Simulation summary

Crystal; Space group; Theory; Remark; Average DOS within approximately ±0.2 eV of the Fermi level [states/eV per atom]; Mean Fermi speed [10⁵ m/s]; DOS spin polarization near EF [%]; Highest spin magnetic moment among all atomic sites [Bohr magnetons]
MnPt2 intermetallic; Immm; r2SCAN meta-GGA; not the ground state; 0.928; 3.800; 25.89; 4.078